Computed values

amorphous InGaZnO_x (In/Ga/Zn molar ratio 3/1/2), O atom (of those within 4 Å) whose 1s level changes most at an O vacancy holding one H (charge +1) by LAK ΔSCF on r²SCAN geometries (remark: not checked against measurements; a learned potential made the glass; without the cell's charged background, about 0.2 eV higher per unit of positive charge; some sites aren't minima in HSE06; some sites include a lasting rearrangement of the glass) → O 1s BE shift vs. the defect-free film's O mean (average of 21 sites) 0.01 eV, shift in O 1s core-electron binding energy (ΔCEBE) from the O average of the film without defects, minimum of 21 sites -0.86 eV, highest of 21 site-resolved oxygen 1s binding-energy shifts, with the oxygen mean in the defect-free film taken as zero 0.75 eV